According to optB86b-vdW, Co5NiCu4 (space group P3m1) has an electronic DOS in a window of about ±0.2 eV centered on the Fermi energy of 0.925 states/eV per atom, a spin polarization P close to the Fermi level of -62.55 % and a largest single-site spin moment (m_max) of 1.594 Bohr magnetons. According to BLYP, D022 TaPd3 (space group I4/mmm) (+1% biaxial strain in the (110) plane) has an electronic DOS in a window of about ±0.2 eV centered on the Fermi energy of 0.398 states/eV per atom and a ⟨v_F⟩ of 5.082 10⁵ m/s.